- orthorhombic BaGeSnSr in Amm2, #38: PET-OMat-S (machine-learned potential) lowest optical phonon at the zone centre (negative if imaginary) 62.75 cm⁻¹